DFT-r2SCAN predicts that O vacancy with added F near the amorphous Al2O3/amorphous SiO2 interface (0.6 Å deep in a-Al2O3, measured from interface 1) (remark: one site in one model; a metastable level in HSE06; includes a wider rearrangement of the stack; the same calculation in HSE06 missed its lab check) has a transition level above valence band of amorphous Al2O3 (0/-1) of 2.90 eV.